BaSrMgSbAs (Cmc21)
functional: r2SCAN+rVV10
isochoric specific heat at 298 K: 0.270 J/(g K)

Ga2TeSeS (Cc, No. 9)
functional: r2SCAN+rVV10
isochoric specific heat at 298 K: 0.307 J/(g K)

KBe2(BO3)F2 (R32)
functional: r2SCAN meta-GGA
isochoric specific heat at 298 K: 0.902 J/(g K)

CuFeAlO4 (P2_1, No. 4)
functional: r2SCAN+U
isochoric specific heat at 298 K: 0.610 J/(g K)

Ca2TeSe (R-3m, No. 166)
functional: r2SCAN+rVV10
isochoric specific heat at 298 K: 0.334 J/(g K)

Bi2O2Se (C2/c, No. 15)
functional: r2SCAN+rVV10
isochoric specific heat at 298 K: 0.213 J/(g K)

PbV2O6 (C2/m, No. 12)
functional: r2SCAN+rVV10
isochoric specific heat at 298 K: 0.412 J/(g K)

La2AgCuO2Te2 (P-4m2)
functional: r2SCAN meta-GGA
isochoric specific heat at 298 K: 0.252 J/(g K)

SrNi2(PO4)2 (P-1, No. 2)
functional: r2SCAN+U
isochoric specific heat at 298 K: 0.558 J/(g K)

Ba3V2O8 (R-3m, No. 166)
functional: r2SCAN meta-GGA
isochoric specific heat at 298 K: 0.395 J/(g K)

BiI2Br (C2/m, No. 12)
functional: r2SCAN+rVV10
isochoric specific heat at 298 K: 0.181 J/(g K)

Li6CuB4O10 (P-1, No. 2)
functional: r2SCAN meta-GGA
isochoric specific heat at 298 K: 1.05 J/(g K)

Sr2VN3 (C2/c)
functional: r2SCAN meta-GGA
isochoric specific heat at 298 K: 0.437 J/(g K)

Cu2MgSiSe4 (I-42m)
functional: r2SCAN meta-GGA
isochoric specific heat at 298 K: 0.372 J/(g K)

AlPO4 (I-4, No. 82)
functional: r2SCAN meta-GGA
isochoric specific heat at 298 K: 0.737 J/(g K)

YBiO3 (Pnma, No. 62)
functional: r2SCAN meta-GGA
isochoric specific heat at 298 K: 0.305 J/(g K)

Li3BP2O8 (P-1, No. 2)
functional: r2SCAN meta-GGA
isochoric specific heat at 298 K: 0.952 J/(g K)

Mn2O3F (Amm2, No. 38)
functional: r2SCAN+U
isochoric specific heat at 298 K: 0.626 J/(g K)

VSb(PO4)2 (P2_1/m, No. 11)
functional: r2SCAN+U
isochoric specific heat at 298 K: 0.546 J/(g K)

Li3Zn2SbO6 (C2/m)
functional: r2SCAN meta-GGA
isochoric specific heat at 298 K: 0.639 J/(g K)

MgCd3Se4 (P-43m)
functional: r2SCAN+rVV10
isochoric specific heat at 298 K: 0.280 J/(g K)

AlN (P4_2/mnm, No. 136)
functional: r2SCAN meta-GGA
isochoric specific heat at 298 K: 0.728 J/(g K)

CoPS (Pbca, No. 61)
functional: r2SCAN meta-GGA
isochoric specific heat at 298 K: 0.497 J/(g K)

Na2Pt(OH)6 (P-3)
functional: r2SCAN+rVV10
isochoric specific heat at 298 K: 0.613 J/(g K)